First-principles data

Calculations on silver substituting for copper in tetragonal BaYCuNiO5 (space group P4mm) (site fraction 1/4) with HSE06 hybrid DFT yield a density of states within about 0.4 eV of the Fermi energy of 0.146 states/eV per atom, a degree of spin polarisation around EF of 56.66 %, a total spin magnetic moment of the cell of 3.257 μB and a largest atomic spin magnetic moment of 1.394 μB. With AM05, we obtain for tetragonal ZrPd14In (space group P4/mmm) a density of states within about 0.4 eV of the Fermi energy of 1.097 states/eV per atom.